Computed values

According to LDA, Na2Sb2SeS3 (R-3m) (remark: doubtful: it includes the strain energy of another functional's geometry) has an E$_{form}$ of -0.77 eV atom⁻¹.

At the r2SCAN+SOC level, AlGa$_4$BN$_4$Sb$_2$ (Cm) (remark: doubtful: it includes the strain energy of another functional's geometry) shows an E$_{form}$ of -0.11 eV atom⁻¹.

At the PET-MAD-S 1.6 (machine-learned potential) level, W$_2$Zr$_3$ (I4/mmm) shows an E$_{form}$ of 0.21 eV atom⁻¹.

According to PET-OMat-S (machine-learned potential), Sn$_3$AgAu$_4$Sr$_2$ (P-4m2) has an E$_{form}$ of -0.54 eV atom⁻¹.

At the LDA level, RuSr$_2$LiO$_6$ (I4/m) (remark: doubtful) shows an E$_{form}$ of -2.31 eV atom⁻¹.

At the r²SCAN level, Al$_2$Cu$_2$NiPtTi$_2$ (P-4m2) shows an E$_{form}$ of -0.64 eV atom⁻¹.

According to BEEF-vdW, In$_6$AgCuNi$_4$ (P2/m) has an E$_{form}$ of -0.07 eV atom⁻¹.

According to LDA, AgCs$_3$H$_4$ (Imm2) (remark: doubtful: it includes the strain energy of another functional's geometry) has an E$_{form}$ of -0.24 eV atom⁻¹.

At the r²SCAN level, CsAgCdS2 (I-4m2) shows an E$_{form}$ of -0.83 eV atom⁻¹.

According to r²SCAN, Pt$_4$MgCa (F-43m) (remark: doubtful: it includes the strain energy of another functional's geometry) has an E$_{form}$ of -0.79 eV atom⁻¹.

According to HSE, ZrMnY$_2$S$_6$ (R3) has an E$_{form}$ of -1.88 eV atom⁻¹.

At the GGA-PBEsol level, LiBGeS$_4$ (I-4) shows an E$_{form}$ of -0.64 eV atom⁻¹.